Q: What does r2SCAN give for monoclinic Cu4FeGe2S7 (C2, No. 5)?
A: The Λ50 at 300 K (phonon BTE, r2SCAN) is 161.0 nm and the Γ_4ph/Γ_total of heat-carrying phonons at 300 K (r2SCAN, BTE) is 12.5 %.

Q: What does r²SCAN+rVV10 give for orthorhombic Cu3GaTe4 (Pmn21, No. 31)?
A: The Λ50 at 300 K (phonon BTE, r2SCAN) is 108.3 nm and the Γ_4ph/Γ_total of heat-carrying phonons at 300 K (r2SCAN, BTE) is 19.7 %.

Task: estimate the r2SCAN result for Pr4Mg5Ge6 (Cmc21).
Answer: Λ50 at 300 K (phonon BTE, r2SCAN) 59.7 nm and Γ_4ph/Γ_total of heat-carrying phonons at 300 K (r2SCAN, BTE) 3.6 %

Task: estimate the r2SCAN result for LaMnSbO (P4/nmm).
Answer: Λ50 at 300 K (phonon BTE, r2SCAN) 33.4 nm and Γ_4ph/Γ_total of heat-carrying phonons at 300 K (r2SCAN, BTE) 7.3 %

Q: What does r2SCAN give for rhombohedral nickel stannate (R-3, No. 148)?
A: The Λ50 at 300 K (phonon BTE, r2SCAN) is 102.2 nm and the Γ_4ph/Γ_total of heat-carrying phonons at 300 K (r2SCAN, BTE) is 3.7 %.

Q: What does r²SCAN+rVV10 give for rhombohedral BaSn2P2 (R-3m, No. 166)?
A: The Λ50 at 300 K (phonon BTE, r2SCAN) is 33.8 nm and the Γ_4ph/Γ_total of heat-carrying phonons at 300 K (r2SCAN, BTE) is 21.6 %.

Q: What does r2SCAN give for Ba2MnTe3 (Pnma)?
A: The Λ50 at 300 K (phonon BTE, r2SCAN) is 17.3 nm and the Γ_4ph/Γ_total of heat-carrying phonons at 300 K (r2SCAN, BTE) is 9.5 %.

Task: estimate the r²SCAN+rVV10 result for Bi4Te3S3 (R3m).
Answer: Λ50 at 300 K (phonon BTE, r2SCAN) 41.6 nm, mean κ_lat at 300 K with no phonon–isotope scattering (r2SCAN phonon BTE) 1.61 W m-1 K-1 and Γ_4ph/Γ_total of heat-carrying phonons at 300 K (r2SCAN, BTE) 10.0 %

Q: What does r²SCAN+rVV10 give for monoclinic Rb2InGe4As7 (Cm, No. 8)?
A: The Λ50 at 300 K (phonon BTE, r2SCAN) is 14.5 nm and the Γ_4ph/Γ_total of heat-carrying phonons at 300 K (r2SCAN, BTE) is 12.0 %.

Q: What does r2SCAN give for olivine-type Mn2SiS4 (Pnma)?
A: The Λ50 at 300 K (phonon BTE, r2SCAN) is 35.0 nm and the Γ_4ph/Γ_total of heat-carrying phonons at 300 K (r2SCAN, BTE) is 7.8 %.

Q: What does r2SCAN give for orthorhombic Hf3PtC (Cmcm, No. 63)?
A: The Λ50 at 300 K (phonon BTE, r2SCAN) is 26.4 nm and the Γ_4ph/Γ_total of heat-carrying phonons at 300 K (r2SCAN, BTE) is 7.7 %.

Task: estimate the r2SCAN result for rhombohedral molybdenum sesquioxide (R-3c, No. 167).
Answer: Λ50 at 300 K (phonon BTE, r2SCAN) 72.9 nm and Γ_4ph/Γ_total of heat-carrying phonons at 300 K (r2SCAN, BTE) 1.0 %

Task: estimate the r²SCAN+rVV10 result for Bi3Te2Se (P-3m1).
Answer: Λ50 at 300 K (phonon BTE, r2SCAN) 15.1 nm and Γ_4ph/Γ_total of heat-carrying phonons at 300 K (r2SCAN, BTE) 12.0 %

Q: What does r2SCAN give for monoclinic Ca3Zn2P4 (C2/m, No. 12)?
A: The Λ50 at 300 K (phonon BTE, r2SCAN) is 25.1 nm and the Γ_4ph/Γ_total of heat-carrying phonons at 300 K (r2SCAN, BTE) is 6.0 %.

Task: estimate the r2SCAN result for orthorhombic Gd3FeO6 (Cmc21, No. 36).
Answer: Λ50 at 300 K (phonon BTE, r2SCAN) 59.9 nm and Γ_4ph/Γ_total of heat-carrying phonons at 300 K (r2SCAN, BTE) 5.5 %

Q: What does r²SCAN+rVV10 give for rhombohedral Ge3Te4 (R-3m, No. 166)?
A: The Λ50 at 300 K (phonon BTE, r2SCAN) is 10.7 nm and the Γ_4ph/Γ_total of heat-carrying phonons at 300 K (r2SCAN, BTE) is 9.4 %.

Task: estimate the r2SCAN result for Cu3AsSe2S2 (C2).
Answer: Λ50 at 300 K (phonon BTE, r2SCAN) 93.9 nm and 4-phonon to total scattering rate ratio τ_4ph⁻¹/τ_tot⁻¹ for heat-carrying modes at 300 K (r2SCAN) 11.4 %

Task: estimate the r²SCAN+rVV10 result for tetragonal ordered InSb0.5As0.5 (I-42d, No. 122).
Answer: Λ50 at 300 K (phonon BTE, r2SCAN) 419.8 nm and Γ_4ph/Γ_total of heat-carrying phonons at 300 K (r2SCAN, BTE) 18.8 %

Q: What does r²SCAN+rVV10 give for HfSe2S (P21/m)?
A: The Λ50 at 300 K (phonon BTE, r2SCAN) is 5.5 nm, the mean κ_lat at 300 K with no phonon–isotope scattering (r2SCAN phonon BTE) is 2.05 W m-1 K-1, the Γ_4ph/Γ_total of heat-carrying phonons at 300 K (r2SCAN, BTE) is 23.0 % and the highest principal lattice thermal conductivity (LTC) at 300 K from an r2SCAN phonon BTE calculation is 3.65 W m-1 K-1.

Task: estimate the r²SCAN+rVV10 result for monoclinic Hg2Sn2Sb3As (C2, No. 5).
Answer: Λ50 at 300 K (phonon BTE, r2SCAN) 9.0 nm and Γ_4ph/Γ_total of heat-carrying phonons at 300 K (r2SCAN, BTE) 35.2 %

Q: What does r²SCAN+rVV10 give for FeIrBr6 (P-31c)?
A: The Λ50 at 300 K (phonon BTE, r2SCAN) is 25.9 nm and the Γ_4ph/Γ_total of heat-carrying phonons at 300 K (r2SCAN, BTE) is 7.4 %.

Task: estimate the r2SCAN result for hexagonal Y4InN3 (P63/mmc, No. 194).
Answer: Λ50 at 300 K (phonon BTE, r2SCAN) 16.1 nm and Γ_4ph/Γ_total of heat-carrying phonons at 300 K (r2SCAN, BTE) 4.9 %